DFT results

Formula	System	Functional	Remark	Result
Al2O3 on Ga-terminated GaAs(001)	O atom (bonded to 3 Al at 1.81 to 1.90 Å; 5.2 Å into the amorphous Al2O3 from the interface) in a stack	HSE06 hybrid DFT	one small model of the interface	intrinsic-atomic-orbital (IAO) charge of O (ground state) -0.88 e
diamond cubic silicon	Zn–H defect pair (Zn_Si–H_i), charge state -1, Cs symmetry	RPBE at r2SCAN's lattice	-	bond length H-Si (at the defect, 64-site cell, one k-point) 1.525 Å
bare α-quartz SiO2(0001), closed by siloxane bridges	band of the Hf-Cl stretch of Cl bonded to Hf (one mode per cell) at the reacting site after the step HfCl4 → HfCl3* + Cl*, supercell cross-section 1.4 nm²	DFT (PBEsol)	not checked against measurements; the product may have lower forms	infrared intensity (per cell, field normal to the surface) 19 km/mol
W(110) clean surface	reaction AlMe2* → AlMe* + Me* (further dissociation; following AlMe3 → AlMe2* + Me*; the grafted Al is bonded to four W of the surface), periodic surface cell, 1.13 nm²	rev-vdW-DF2//r2SCAN+rVV10	not checked against measurements	activation barrier (from the start of the path) 0.01 eV; reverse barrier 0.32 eV
hydroxylated m-HfO2(-111) with terminal and bridging OH coverages of 2.3 and 2.3 nm⁻²	surface O atom (bonded to 2 Hf, and to Hf of the adsorbate; 0.6 Å below the adsorbate-free surface's top heavy atom) beside the adsorbed product of the step O-H* + O-Hf(OH)3* → (O)2Hf(OH)2* + H2O (earlier: HfCl4 binds at O-H and loses Cl as HCl, then H2O replaces the grafted group's Cl with OH, releasing HCl (three times)), adsorbate coverage of 0.76 per nm²	PBEsol ΔSCF on r2SCAN+rVV10 geometries	its lab check passed, but had no case like this; the product may have lower forms	core-level O 1s binding energy (from the vacuum level of the adsorbate-free surface, calibrated to one measured line) 535.70 eV; core-level O 1s binding-energy shift (relative to the substrate's own line) 0.35 eV
gaseous SnMe3(vinyl)	name: trimethyl(vinyl)tin	B2GP-PLYP-D3(BJ)//ωB97X-D3(BJ)	not checked against measurements	vertical ionization energy 9.47 eV; adiabatic ionization energy 8.49 eV
a free-standing (111) film of 5 cation layers cut from polar orthorhombic (Pca21) ZrO2	polar axis c, 1×2 cell, with 3 × (F⁻ added on the positive face and O replaced by F on the negative face) per 92 Å² cell	r2SCAN+rVV10	not checked against measurements	effective coordination number in cation layer 1 (counted from the polarization's positive face) 5.8; effective coordination number in cation layer 2 (counted from the polarization's positive face) 6.9; effective coordination number in cation layer 3 (counted from the polarization's positive face) 6.7; effective coordination number in cation layer 4 (counted from the polarization's positive face) 6.7; effective coordination number in cation layer 5 (counted from the polarization's positive face) 5.9
the gas-phase dissociative electron attachment e⁻ + SnH2(CO) → SnH(CO)⁻ + H	-	CCSD(T)//ωB97X-D3(BJ)	not checked against measurements	thermochemical threshold energy at 0 K 1.31 eV
the aqueous oxidation of the Ge-Si bond of Ge(SiH3)(OH)2-SiH3 (a cluster model of SiGe) by H2SO5	3 further explicit waters, etchant at 1 mol/L, its parts already together, multistep oxidation	ωB97M-V/SMD//B3LYP-D4	this method missed its lab check	electronic energy of the reactant complex relative to the separated reactants -56.1 kJ/mol; electronic energy of the first transition state relative to the separated reactants (Ge-O forms and H transfer) -6.3 kJ/mol; electronic energy of the intermediate relative to the separated reactants (adduct) -36.1 kJ/mol; electronic energy of the second transition state relative to the separated reactants (Si-O forms, Ge-Si breaks, O-O breaks and H transfer) 40.9 kJ/mol; electronic energy of the product complex relative to the separated reactants -523.8 kJ/mol
amorphous Ta39Al14N47 with one added Ir atom	relaxed from the largest voids, site-averaged	r2SCAN meta-GGA	a learned potential made the glass	Bader charge of Ir (at the easiest hop's saddle) -1.39 e; Bader volume of Ir (at the easiest hop's saddle) 23.5 Å³; magnetic moment of Ir (at the easiest hop's saddle) 0.0 μB; distance from Ir to its nearest atom (at the easiest hop's saddle) 2.28 Å
gaseous Cr(C2Me2)(CO)5	C2Me2: 2-butyne	PBE0-D3(BJ)	-	shortest Cr-C distance (centre to ligand) 1.835 Å; longest Cr-C distance (centre to ligand) 2.447 Å; intrinsic atomic orbital charge on the central Cr 0.37 e; Bader charge on the central Cr 1.15 e
reaction Ru(cod)(CO)* → Ru(cod)* + CO* on Ru(0001)	cod: 1,5-cyclooctadiene	harmonic transition-state theory on optB88-vdW//rev-vdW-DF2	the same calculation in rev-vdW-DF2 missed its lab check on barriers; an earlier saddle may be higher	log10 of the forward rate constant in s⁻¹ (200 °C) 10.2; log10 of the forward rate constant in s⁻¹ (300 °C) 10.6; log10 of the forward rate constant in s⁻¹ (400 °C) 10.9; log10 of the backward rate constant in s⁻¹ (300 °C, per site at unit coverages) 10.5